| Compound | System | Method | Remark | Result |
|---|---|---|---|---|
| SiO$_{2}$/GaN structure with polar interfaces | O vacancy (charge 0; 3.6 Å into the amorphous SiO2 from the interface at the Ga face (0001) of GaN; nearest its centre are Si at 1.4 Å, Si at 1.4 Å and O at 2.4 Å) in a stack | PBEsol on HSE06 geometries | atoms' shifts narrowly missed their lab check; one small model of the interface | change in initial-state Si 2p binding energy caused by the defect at one atom 3.6 Å from its centre -0.02 eV |
| substrate-free ZrO$_{2}$ film 2 cation layers thick, cut parallel to the ($\bar{1}$11) plane of the monoclinic P21/c crystal | bare | one-shot HSE06 on r2SCAN+rVV10 orbitals and geometries | not checked against measurements; the k-mesh can miss a band edge | mean electron affinity χ of the two faces, referenced to the bulk conduction band minimum 2.40 eV |